Calculated properties

Crystal	System	Method	Remark	Bader charge of Mo (ground state) [e]	Bader charge of Mo (with the core hole, counting its charge) [e]
Mo(110) surface with a 1/2 ML (2×1) oxygen overlayer in threefold sites	surface Mo atom (bonded to O and 10 Mo, and to O of the adsorbate; 1.1 Å below the adsorbate-free surface's top heavy atom; one of 2 alike) beside reacted SiMe3(OEt) (split into C3H9Si (on O) and C2H5O (on Mo)), coverage = 0.89/nm2	r2SCAN on r2SCAN+rVV10 geometries	other products may be lower	0.56	0.12